{"formula": "HfSi", "sg": "Pnma", "case": "0.2 at.% excess Hf", "xc": "r2SCAN + dilute-defect thermodynamics", "remark": "this method missed its lab check on diffusion in compounds", "Q_eff for Hf vacancy-mediated diffusion, ∥ b, 300 °C (E_f + Em) [eV]": 7.72, "Q_eff for Si vacancy-mediated diffusion, ∥ b, 300 °C (E_f + Em) [eV]": 1.17, "apparent b-axis diffusion activation energy at 300 °C, Hf antisite–vacancy complex mechanism, formation plus migration [eV]": 1.93, "Q2V,eff (∥ b, 300 °C), E_f,2V + Em,2V [eV]": 5.68, "Q_eff for Si interstitial-mediated diffusion, ∥ b, 300 °C (E_f + Em) [eV]": 8.57}